Computed values

Calculations on Ir1 Pd1 S5 Zn2 (Cmcm) with r²SCAN+rVV10 yield a calculated band gap of 0.00 eV.
Calculations on the (10-11) surface of Cr2Zn (P-3m1) with r2SCAN yield a surface energy of 1.55 J/m2.
With r²SCAN+rVV10, we obtain for Au4 O10 Pb2 (P2/c) an energy of formation of -0.41 eV/atom.
With r²SCAN+DMFT at 600 K, paramagnetic, we obtain for YNiO2 (C2/m) (double counting: following, bands: r2scan, kelvin: 600) a paramagnet's largest lasting local moment along one axis by DMFT of 1.02 μB.
With r2SCAN, we obtain for manganochromite (MnCr2O4) a density of 4.97 g/cm³, an energy above competing phases of -37 meV/atom and a cohesive energy of 5.43 eV/atom. Measurements on it find a density of 4870 kg/m³.
With r2SCAN, we obtain for CaAlO2 (P1) a density of 3.21 g/cm³, an energy above competing phases of 63 meV/atom, a cohesive energy of 5.80 eV/atom and a states at Fermi level of 0.05 per eV per atom.
With r²SCAN+U, we obtain for Cr1 Mn2 O6 Os1 (R3) a calculated band gap of 0.93 eV.
With r²SCAN+rVV10, we obtain for Al1 Ge2 Na1 Se2 (R3m) a bulk modulus of 35 GPa.
With PET-MAD, harmonic, on a structure that the potential relaxed and DFT didn't, we obtain for As2 Au5 Ti2 (P2_1/m) a lowest optical phonon at Γ (negative if imaginary) by a learned potential of 10 cm⁻¹, a highest phonon at Γ without the LO shift by a learned potential of 298 cm⁻¹, a lowest phonon among the waves that double the cell (negative if imaginary) by a learned potential of 5 cm⁻¹, a most imaginary phonon (negative, or 0 if there is none) by a learned potential of 0 cm⁻¹, a top of the phonon spectrum by a learned potential of 299 cm⁻¹ and a mean phonon frequency by a learned potential of 130 cm⁻¹.
Calculations on B6 Li1 Na5 O12(10-3) surface (C2) with r2SCAN yield a surface energy of 0.36 J/m2.
With r2SCAN, we obtain for La3 N5 W1 (P4/ncc) (without spin polarization) a density of 7.63 g/cm³ and a cohesive energy of 6.31 eV/atom.
With r2SCAN, we obtain for Ag2 Co1 Fe1 (P4/nmm) a volume of 14.3 Å³/atom.
With r²SCAN+U, we obtain for Al2 B1 Mo1 O6 (Pnma) a bulk modulus of 217 GPa.
Calculations on wurtzite AgBr(10-10) surface with r2SCAN yield a surface energy of 0.06 J/m2.
With r²SCAN+rVV10, we obtain for Mo3 S7 (Cmcm) a largest atomic moment of 0.98 μB, a magnetisation of 0.00 T, a size of the spin polarisation at Fermi level of 0.00 % and a lead of parallel spins over the best other order of -32 meV per magnetic atom.
Calculations on B1 Y7 (R-3m) with r2SCAN yield a density of 4.50 g/cm³, an energy above competing phases of 41 meV/atom, a cohesive energy of 4.46 eV/atom and a states at Fermi level of 0.73 per eV per atom.
With HSE06, we obtain for Al1 B3 Co1 H1 O8 (Cmce) a calculated band gap of 3.81 eV.
With r2SCAN, we obtain for B4 C3 Re1 Ta2 Ti1 W1 (P3m1) a shear modulus of 257 GPa and a Young's modulus of 613 GPa.
With r²SCAN+rVV10, we obtain for Cd4 Hg3 I2 Te6 (P3m1) a density of 6.44 g/cm³, an energy above competing phases of 44 meV/atom and a cohesive energy of 2.07 eV/atom.
Calculations on As3 Ca3 La1 (R3c) with HSE06 yield a calculated least direct gap of 1.60 eV.
Calculations on Hf1 N4 O4 Sc7 (R-3m) with r2SCAN yield a shear modulus of 144 GPa and a Young's modulus of 349 GPa.
Calculations on Fe1 La1 O6 Sr1 Tc1 (P4/mmm) with r²SCAN+U yield a net moment of 0.00 μB/atom.
Calculations on Ge1 Mn1 Rh1(10-12) surface (P6_3/mmc) with r2SCAN yield a work function of 4.43 eV.
Calculations on Cu1 La2 Mn1 O6 (P-1) with r²SCAN+rVV10 yield a bulk modulus of 159 GPa.